First-principles data

formula & symmetry & theory & result \\
\hline
Ag$_3$CuCl$_4$ & Pmn2$_1$ & an optimally tuned hybrid (PBE-based) & tuned share of exact exchange at short range 31.6 %; spread of the Wannier function that it's tuned on 3.30 Å² \\
InI7 & P-1 & r2SCAN+rVV10 & density 5.07 g/cm³; cohesive energy 1.88 eV/atom \\
Y$_3$InN$_2$ & P6$_3$/mmc & r2SCAN with the coupling to phonons & Sommerfeld coefficient γ in r2SCAN, with any correction for spin-orbit coupling 7.36 mJ/(mol K²) \\
chalcopyrite lithium aluminum ditelluride & - & full matrix elements in PBEsol, on HSE06's bands & electron mobility from full matrix elements 160 cm²/(V s) \\